| formula | functional | remark | result |
|---|---|---|---|
| one F atom replacing one O atom in amorphous In-Ga oxide (In:Ga atomic ratio 1:1) | HISS | a learned potential made the glass; not checked against measurements; a lower hop is often missed; one hop doesn't show how mobile it is | standard deviation over sites of the lowest single-hop barrier (charge +1, F moves to another place) 0.82 eV |
| one F atom replacing one O atom in amorphous In-Zn oxide (In:Zn atomic ratio 1:2) | r2SCAN | a learned potential made the glass; not checked against measurements; a lower hop is often missed; one hop doesn't show how mobile it is | standard deviation over sites of the lowest single-hop barrier (charge +1, F moves to another place) 0.66 eV |
| oxygen interstitial defect in a-In-Ga-O, In/Ga = 1/5 | HSE06 | a learned potential made the glass; not checked against measurements; it may sooner change its charge at most sites; a lower hop is often missed | standard deviation over sites of the lowest single-hop barrier (charge 0, the O-O bond passes to another pair of O) 0.18 eV |
| interstitial H in amorphous In-Hf oxide (In:Hf = 5:1) | DD-PBE0 | a learned potential made the glass; not checked against measurements | standard deviation over sites of the lowest single-hop barrier (charge +1, the proton moves to another O) 0.27 eV |
| O vacancy filled by one H in amorphous In-Ga-Zn oxide, In:Ga:Zn atomic ratio 1:1:4 | HSE06 | a learned potential made the glass; not checked against measurements | standard deviation over sites of the lowest single-hop barrier (charge +1, from H on metal to a hydroxyl) 0.23 eV |
| interstitial H in amorphous In-Al-Zn oxide (In:Al:Zn = 3:1:2) | DD-PBE0 | a learned potential made the glass; not checked against measurements; in r2SCAN it would probably ionise first at some sites | standard deviation over sites of the lowest single-hop barrier (charge -1, H moves among the metals) 0.40 eV |
| oxygen interstitial defect in a-Ga-Zn-O, Ga/Zn = 2/1 | HISS | a learned potential made the glass; not checked against measurements; a lower hop is often missed | standard deviation over sites of the lowest single-hop barrier (charge -2, the spare oxide ion moves on) 0.41 eV |
| an O vacancy holding one H in amorphous In-Si-Zn oxide (In:Si:Zn = 3:1:2) | HISS | a learned potential made the glass; not checked against measurements | standard deviation over sites of the lowest single-hop barrier (charge +1, from H on metal to a hydroxyl) 0.32 eV; standard deviation over sites of the lowest single-hop barrier (charge +1, H moves among the metals) 0.66 eV |
| oxygen interstitial defect in a-Ga-Zn-O, Ga/Zn = 1/5 | HSE06 | a learned potential made the glass; not checked against measurements; it may sooner change its charge at some sites; a lower hop is often missed | standard deviation over sites of the lowest single-hop barrier (charge -2, the spare oxide ion moves on) 0.27 eV |
| an O vacancy in amorphous In-Zn oxide (In:Zn = 2:1) | HSE06 | a learned potential made the glass; not checked against measurements | standard deviation over sites of the lowest single-hop barrier (charge +2, the vacancy moves) 0.23 eV |